First-principles data

| Crystal | Symmetry | Method | Result |
|---|---|---|---|
| AlPt2Sr2 | #71 | r2SCAN | unscreened intraband plasma energy 3.97 eV; minimum unscreened plasma energy over polarizations 2.11 eV; lowest plasmon excitation energy 12.02 eV; LSPR quality factor −ε′/ε″ (λ = 633 nm) 0.41; solar absorptance of an opaque sample 43 %; visible light transmittance of a 10 nm film 42 % |
| Zn6Au2Ba | #123 | r2SCAN | unscreened intraband plasma energy 6.48 eV; minimum unscreened plasma energy over polarizations 4.78 eV; lowest plasmon excitation energy 10.04 eV; LSPR quality factor −ε′/ε″ (λ = 633 nm) 0.88; solar absorptance of an opaque sample 24 %; visible light transmittance of a 10 nm film 18 % |
| In4Ag4Sr | #87 | r2SCAN | unscreened intraband plasma energy 4.80 eV; minimum unscreened plasma energy over polarizations 4.22 eV; lowest plasmon excitation energy 10.65 eV; LSPR quality factor −ε′/ε″ (λ = 633 nm) 0.54; solar absorptance of an opaque sample 28 %; visible light transmittance of a 10 nm film 16 % |
| BaPd3AsP | Cmcm | r2SCAN | unscreened intraband plasma energy 3.01 eV; minimum unscreened plasma energy over polarizations 2.08 eV; lowest plasmon excitation energy 11.35 eV; solar absorptance of an opaque sample 55 %; visible light transmittance of a 10 nm film 35 %; width of the energy range where the principal components of Re ε differ in sign 0.00 eV |
| GaTi4MgN2 | #187 | r2SCAN | unscreened intraband plasma energy 2.41 eV; minimum unscreened plasma energy over polarizations 1.67 eV; lowest plasmon excitation energy 15.04 eV; solar absorptance of an opaque sample 46 %; visible light transmittance of a 10 nm film 24 %; width of the energy range where the principal components of Re ε differ in sign 0.00 eV |
| Zn3PtRh2 | #123 | r2SCAN | unscreened intraband plasma energy 5.93 eV; minimum unscreened plasma energy over polarizations 5.26 eV; lowest plasmon excitation energy 19.24 eV; LSPR quality factor −ε′/ε″ (λ = 633 nm) 0.15; solar absorptance of an opaque sample 37 %; visible light transmittance of a 10 nm film 26 % |
| Y4Sb3Se | Cmmm | r²SCAN+rVV10 | unscreened intraband plasma energy 3.62 eV; lowest plasmon excitation energy 0.96 eV; width of the transparent region above the plasmon frequency 0.00 eV; solar absorptance of an opaque sample 63 %; visible light transmittance of a 10 nm film 39 %; width of the energy range where the principal components of Re ε differ in sign 0.00 eV |
| Ga3Rh2Y | #191 | r2SCAN | unscreened intraband plasma energy 4.46 eV; minimum unscreened plasma energy over polarizations 3.60 eV; lowest plasmon excitation energy 15.03 eV; LSPR quality factor −ε′/ε″ (λ = 633 nm) 0.13; solar absorptance of an opaque sample 41 %; visible light transmittance of a 10 nm film 37 % |
| SrMg6Cu2 | P4/mmm | r2SCAN | unscreened intraband plasma energy 6.38 eV; minimum unscreened plasma energy over polarizations 5.60 eV; lowest plasmon excitation energy 10.59 eV; LSPR quality factor −ε′/ε″ (λ = 633 nm) 1.6; solar absorptance of an opaque sample 17 %; visible light transmittance of a 10 nm film 28 % |
| Pt2IrRh | #160 | r2SCAN | unscreened intraband plasma energy 7.60 eV; minimum unscreened plasma energy over polarizations 6.63 eV; LSPR quality factor −ε′/ε″ (λ = 633 nm) 0.96; solar absorptance of an opaque sample 18 %; visible light transmittance of a 10 nm film 12 %; width of the energy range where the principal components of Re ε differ in sign 0.00 eV |
| TiAgZn4 | P4/mmm | r2SCAN | unscreened intraband plasma energy 5.01 eV; minimum unscreened plasma energy over polarizations 3.82 eV; lowest plasmon excitation energy 13.28 eV; solar absorptance of an opaque sample 38 %; visible light transmittance of a 10 nm film 18 %; width of the energy range where the principal components of Re ε differ in sign 0.00 eV |
| SnTiSe2 | #194 | r2SCAN | unscreened intraband plasma energy 4.04 eV; minimum unscreened plasma energy over polarizations 2.02 eV; lowest plasmon excitation energy 6.94 eV; solar absorptance of an opaque sample 50 %; visible light transmittance of a 10 nm film 37 %; width of the energy range where the principal components of Re ε differ in sign 0.07 eV |
| Ga6InMg5 | #71 | r2SCAN | unscreened intraband plasma energy 8.68 eV; minimum unscreened plasma energy over polarizations 7.80 eV; lowest plasmon excitation energy 12.98 eV; LSPR quality factor −ε′/ε″ (λ = 633 nm) 1.2; solar absorptance of an opaque sample 15 %; visible light transmittance of a 10 nm film 13 % |
| Pt5PdRh4 | #123 | r2SCAN | unscreened intraband plasma energy 6.33 eV; minimum unscreened plasma energy over polarizations 5.34 eV; LSPR quality factor −ε′/ε″ (λ = 633 nm) 1.1; solar absorptance of an opaque sample 18 %; visible light transmittance of a 10 nm film 15 %; width of the energy range where the principal components of Re ε differ in sign 0.00 eV |
| AgPd3Ti8 | #123 | r2SCAN | unscreened intraband plasma energy 3.82 eV; minimum unscreened plasma energy over polarizations 2.76 eV; lowest plasmon excitation energy 10.99 eV; LSPR quality factor −ε′/ε″ (λ = 633 nm) 0.21; solar absorptance of an opaque sample 39 %; visible light transmittance of a 10 nm film 18 % |
| Zn2AgTi | #225 | r2SCAN | unscreened intraband plasma energy 2.77 eV; lowest plasmon excitation energy 12.66 eV; solar absorptance of an opaque sample 49 %; visible light transmittance of a 10 nm film 30 %; interband ε_2 averaged over 800–2500 nm 30 |